Calculated properties

Compound & Symmetry & Functional & Result \\
\hline
La$_{2}$Ni$_{4}$Sb$_{3}$P & P-4m2 & DFT-r2SCAN & ε$_{2}$ at 0.5 eV excluding the intraband (Drude) term 60; ε$_{2}$ at 0.75 eV excluding the intraband (Drude) term 43; ε$_{2}$ at 1 eV excluding the intraband (Drude) term 27; ε$_{2}$ at 1.25 eV excluding the intraband (Drude) term 19; ε$_{2}$ at 1.5 eV excluding the intraband (Drude) term 17; ε$_{2}$ at 2 eV excluding the intraband (Drude) term 17 \\
Mg$_{5}$Zn$_{4}$Ga & P4/mmm & DFT-r2SCAN & ε$_{2}$ at 0.5 eV excluding the intraband (Drude) term 119; ε$_{2}$ at 0.75 eV excluding the intraband (Drude) term 99; ε$_{2}$ at 1 eV excluding the intraband (Drude) term 51; ε$_{2}$ at 1.25 eV excluding the intraband (Drude) term 22; ε$_{2}$ at 1.5 eV excluding the intraband (Drude) term 12; ε$_{2}$ at 2 eV excluding the intraband (Drude) term 6.0 \\
Y$_{5}$NS$_{5}$ & C2/m & DFT-r2SCAN & ε$_{2}$ at 0.5 eV excluding the intraband (Drude) term 1.7; ε$_{2}$ at 0.75 eV excluding the intraband (Drude) term 3.6; ε$_{2}$ at 1 eV excluding the intraband (Drude) term 4.6; ε$_{2}$ at 1.25 eV excluding the intraband (Drude) term 3.6; ε$_{2}$ at 1.5 eV excluding the intraband (Drude) term 3.2; ε$_{2}$ at 2 eV excluding the intraband (Drude) term 1.1 \\
Fe$_{6}$ZnInN$_{2}$ & R-3m & DFT-r2SCAN & ε$_{2}$ at 0.5 eV excluding the intraband (Drude) term 39; ε$_{2}$ at 0.75 eV excluding the intraband (Drude) term 43; ε$_{2}$ at 1 eV excluding the intraband (Drude) term 26; ε$_{2}$ at 1.25 eV excluding the intraband (Drude) term 19; ε$_{2}$ at 1.5 eV excluding the intraband (Drude) term 20; ε$_{2}$ at 2 eV excluding the intraband (Drude) term 13 \\
CaTiNi2 & P4/mmm & DFT-r2SCAN & ε$_{2}$ at 3 eV excluding the intraband (Drude) term 13; ε$_{2}$ at 5 eV excluding the intraband (Drude) term 5.1 \\
SrScIn & P4/nmm & DFT-r2SCAN & ε$_{2}$ at 3 eV excluding the intraband (Drude) term 8.5; ε$_{2}$ at 5 eV excluding the intraband (Drude) term 5.7 \\
La$_{2}$Zn$_{5}$Pb & Cmcm & DFT-r2SCAN & ε$_{2}$ at 3 eV excluding the intraband (Drude) term 15; ε$_{2}$ at 5 eV excluding the intraband (Drude) term 7.4 \\
La$_{2}$Ru$_{3}$IrGe$_{4}$ & P-4m2 & DFT-r2SCAN & ε$_{2}$ at 0.5 eV excluding the intraband (Drude) term 28; ε$_{2}$ at 0.75 eV excluding the intraband (Drude) term 27; ε$_{2}$ at 1 eV excluding the intraband (Drude) term 19; ε$_{2}$ at 1.25 eV excluding the intraband (Drude) term 14; ε$_{2}$ at 1.5 eV excluding the intraband (Drude) term 14; ε$_{2}$ at 2 eV excluding the intraband (Drude) term 15 \\
MgAuZn$_{2}$ & I-4m2 & DFT-r2SCAN & ε$_{2}$ at 0.5 eV excluding the intraband (Drude) term 47; ε$_{2}$ at 0.75 eV excluding the intraband (Drude) term 97; ε$_{2}$ at 1 eV excluding the intraband (Drude) term 85; ε$_{2}$ at 1.25 eV excluding the intraband (Drude) term 45; ε$_{2}$ at 1.5 eV excluding the intraband (Drude) term 29; ε$_{2}$ at 2 eV excluding the intraband (Drude) term 22 \\
TlCuTe & P-6m2 & r2SCAN+rVV10 & ε$_{2}$ at 3 eV excluding the intraband (Drude) term 23; ε$_{2}$ at 5 eV excluding the intraband (Drude) term 9.2 \\
Y$_{3}$PtIn$_{5}$ & P-62m & DFT-r2SCAN & ε$_{2}$ at 0.5 eV excluding the intraband (Drude) term 35; ε$_{2}$ at 0.75 eV excluding the intraband (Drude) term 30; ε$_{2}$ at 1 eV excluding the intraband (Drude) term 23; ε$_{2}$ at 1.25 eV excluding the intraband (Drude) term 22; ε$_{2}$ at 1.5 eV excluding the intraband (Drude) term 22; ε$_{2}$ at 2 eV excluding the intraband (Drude) term 25 \\
Ni$_{2}$TaAl & Fm-3m & DFT-r2SCAN & ε$_{2}$ at 3 eV excluding the intraband (Drude) term 14; ε$_{2}$ at 5 eV excluding the intraband (Drude) term 10 \\
AgMgSn$_{2}$Te$_{4}$ & P2/m & r2SCAN+rVV10 & ε$_{2}$ at 3 eV excluding the intraband (Drude) term 30; ε$_{2}$ at 5 eV excluding the intraband (Drude) term 5.2 \\
BaRu$_{2}$In$_{9}$ & P6/mmm & DFT-r2SCAN & ε$_{2}$ at 0.5 eV excluding the intraband (Drude) term 25; ε$_{2}$ at 0.75 eV excluding the intraband (Drude) term 15; ε$_{2}$ at 1 eV excluding the intraband (Drude) term 17; ε$_{2}$ at 1.25 eV excluding the intraband (Drude) term 24; ε$_{2}$ at 1.5 eV excluding the intraband (Drude) term 37; ε$_{2}$ at 2 eV excluding the intraband (Drude) term 27 \\
Y$_{2}$CuAl & P4/mmm & DFT-r2SCAN & ε$_{2}$ at 3 eV excluding the intraband (Drude) term 13; ε$_{2}$ at 5 eV excluding the intraband (Drude) term 7.0 \\
BaAgGaGe$_{2}$ & I-4m2 & DFT-r2SCAN & ε$_{2}$ at 0.5 eV excluding the intraband (Drude) term 51; ε$_{2}$ at 0.75 eV excluding the intraband (Drude) term 39; ε$_{2}$ at 1 eV excluding the intraband (Drude) term 28; ε$_{2}$ at 1.25 eV excluding the intraband (Drude) term 25; ε$_{2}$ at 1.5 eV excluding the intraband (Drude) term 22; ε$_{2}$ at 2 eV excluding the intraband (Drude) term 20 \\
MgTiPt14 & P4/mmm & DFT-r2SCAN & ε$_{2}$ at 0.5 eV excluding the intraband (Drude) term 146; ε$_{2}$ at 0.75 eV excluding the intraband (Drude) term 83; ε$_{2}$ at 1 eV excluding the intraband (Drude) term 51; ε$_{2}$ at 1.25 eV excluding the intraband (Drude) term 41; ε$_{2}$ at 1.5 eV excluding the intraband (Drude) term 48; ε$_{2}$ at 2 eV excluding the intraband (Drude) term 34 \\
La$_{4}$PCl$_{5}$ & C2/m & r2SCAN+rVV10 & ε$_{2}$ at 3 eV excluding the intraband (Drude) term 3.4; ε$_{2}$ at 5 eV excluding the intraband (Drude) term 3.7 \\
Fe$_{15}$Pd & Pm-3m & DFT-r2SCAN & ε$_{2}$ at 0.5 eV excluding the intraband (Drude) term 25; ε$_{2}$ at 0.75 eV excluding the intraband (Drude) term 24; ε$_{2}$ at 1 eV excluding the intraband (Drude) term 22; ε$_{2}$ at 1.25 eV excluding the intraband (Drude) term 23; ε$_{2}$ at 1.5 eV excluding the intraband (Drude) term 21; ε$_{2}$ at 2 eV excluding the intraband (Drude) term 18 \\
CaLa$_{5}$Ga$_{3}$ & P6$_{3}$/mcm & DFT-r2SCAN & ε$_{2}$ at 0.5 eV excluding the intraband (Drude) term 57; ε$_{2}$ at 0.75 eV excluding the intraband (Drude) term 44; ε$_{2}$ at 1 eV excluding the intraband (Drude) term 37; ε$_{2}$ at 1.25 eV excluding the intraband (Drude) term 34; ε$_{2}$ at 1.5 eV excluding the intraband (Drude) term 33; ε$_{2}$ at 2 eV excluding the intraband (Drude) term 25 \\
LaCuGa$_{2}$ & Cmmm & DFT-r2SCAN & ε$_{2}$ at 3 eV excluding the intraband (Drude) term 11; ε$_{2}$ at 5 eV excluding the intraband (Drude) term 9.1 \\
ScMgZrZn & F-43m & DFT-r2SCAN & ε$_{2}$ at 3 eV excluding the intraband (Drude) term 12; ε$_{2}$ at 5 eV excluding the intraband (Drude) term 5.0 \\
BaLaNi2P2 & P-3m1 & DFT-r2SCAN & ε$_{2}$ at 3 eV excluding the intraband (Drude) term 7.6; ε$_{2}$ at 5 eV excluding the intraband (Drude) term 5.5 \\
MgPd$_{4}$Pt$_{4}$ & I4/mmm & DFT-r2SCAN & ε$_{2}$ at 3 eV excluding the intraband (Drude) term 11; ε$_{2}$ at 5 eV excluding the intraband (Drude) term 4.6 \\